First-principles data

antiperovskite K3OI (110)/tetragonal CuInSe2 (110) heterostructure, coincidence cell 2
functional: r2SCAN+rVV10 with HSE06 band edges
valence band step from CuInSe2 to K3OI: 0.690 eV
conduction band step from CuInSe2 to K3OI: 2.30 eV

monoclinic YTaO4 (010)/trigonal La2O3 (0001) heterostructure
functional: r2SCAN+rVV10 with HSE06 band edges
valence band step from La2O3 to YTaO4: -1.62 eV
conduction band step from La2O3 to YTaO4: -1.26 eV

orthorhombic Rb2PtS2 (011)/rhombohedral MgCN2 (01-12) heterostructure
functional: r2SCAN+rVV10 with HSE06 band edges
valence band step from MgCN2 to Rb2PtS2: 2.09 eV
conduction band step from MgCN2 to Rb2PtS2: -0.526 eV

cubic FeSi (110)/cubic ZnSe (110) heterostructure
functional: r2SCAN+rVV10 with HSE06 band edges
valence band step from ZnSe to FeSi: 0.455 eV
conduction band step from ZnSe to FeSi: -0.431 eV